Calculated properties

A Zn atom (bonded to 4 O at 1.96 to 2.10 Å) in amorphous In-Ga-Zn oxide (In:Ga:Zn = 3:1:2) (defect-free, quenched sample 4) was studied in HSE06 on r2SCAN geometries (remark: such values missed their lab check; a learned potential made the glass), where its C_Q(⁶⁷Zn) equals -23.5 MHz. Within LAK on r2SCAN geometries, a Zn atom (bonded to 5 O; 3.55 Å from the defect) at an O vacancy holding one H (charge +1; as H on metal; the missing O was bonded to 2 In and 1 Zn; nearest metals In at 2.0 Å, In at 2.1 Å, Zn at 2.2 Å, Zn at 3.1 Å and Ga at 3.2 Å) in amorphous InGaZnO4 of low density (5.24 g/cm³) (remark: such values missed their lab check; a learned potential made the glass) is found to have a C_Q(⁶⁷Zn) of -28.4 MHz. A Zn atom (neighbours O at 1.96, 2.00 and 2.03 Å; H at 1.66 Å; nearest metal Zn at 3.04 Å; 1.66 Å from the defect) at interstitial H (charge -1; as H on metal; nearest metals Zn at 1.7 Å, Zn at 1.7 Å, Ga at 2.8 Å, Ga at 3.0 Å and Ga at 3.4 Å) in amorphous In-Ga-Zn oxide (In:Ga:Zn = 1:3:2) was studied in HSE06 on r2SCAN geometries (remark: such values missed their lab check; a learned potential made the glass; usually not the lowest form at this charge), where its C_Q(⁶⁷Zn) equals 19.7 MHz and its asymmetry parameter η of the electric field gradient tensor equals 0.12. A Zn atom (bonded to 4 O; to 3 O without the defect; 2.38 Å from the defect) at interstitial H (charge -1; as a hydroxyl; nearest metals Zn at 2.4 Å, Ga at 2.5 Å, In at 2.7 Å, In at 2.7 Å and In at 2.7 Å) in amorphous 2:1:3 indium-gallium-zinc oxide was studied in r²SCAN (remark: such values missed their lab check; a learned potential made the glass; metals trap two of the electrons, and in HSE06 such forms are almost never as stable as charge +1; includes a lasting rearrangement of the glass), where its C_Q(⁶⁷Zn) equals -12.8 MHz and its asymmetry parameter η of the electric field gradient tensor equals 0.66. Within HSE06 on r2SCAN geometries, a Zn atom (bonded to 4 O; 2.53 Å from the defect) at interstitial H (charge +1; as a hydroxyl; nearest metals Zn at 2.4 Å, Zn at 2.5 Å, In at 2.5 Å, Zn at 2.5 Å and Ga at 2.6 Å) in amorphous 5:1:6 indium-gallium-zinc oxide (remark: such values missed their lab check; a learned potential made the glass; the sign means little, as η is near 1) is found to have a C_Q(⁶⁷Zn) of 9.3 MHz. Within r²SCAN, a Zn atom (bonded to 4 O; 3.05 Å from the defect) at an O vacancy holding one H (charge -1; as H on metal; the missing O was bonded to 1 In, 1 Ga and 2 Zn; nearest metals Zn at 1.6 Å, In at 1.6 Å, Zn at 2.1 Å, Zn at 2.4 Å and Ga at 2.9 Å) in amorphous 1:1:4 indium-gallium-zinc oxide (remark: such values missed their lab check; a learned potential made the glass; it may ionize in a larger cell; metals trap two of the electrons, and in HSE06 such forms are almost never as stable as charge +1) is found to have a C_Q(⁶⁷Zn) of 14.1 MHz and an asymmetry parameter η of the electric field gradient tensor of 0.61. A Zn atom (bonded to 4 O; 3.29 Å from the defect) at an O vacancy (charge 0; the missing O was bonded to 2 Ga and 1 Zn; nearest metals Ga at 1.4 Å, Zn at 1.8 Å, Ga at 2.1 Å, Ga at 3.3 Å and Zn at 3.3 Å) in amorphous Ga-Zn oxide (Ga:Zn = 1:1) was studied in HSE06 on r2SCAN geometries (remark: such values missed their lab check; a learned potential made the glass), where its C_Q(⁶⁷Zn) equals 31.5 MHz. Within r²SCAN, a Zn atom (bonded to 5 O at 2.00 to 2.30 Å) in amorphous In-Zn oxide (In:Zn = 1:2) (defect-free, quenched sample 2) (remark: such values missed their lab check; a learned potential made the glass) is found to have a C_Q(⁶⁷Zn) of 16.9 MHz and an asymmetry parameter η of the electric field gradient tensor of 0.51.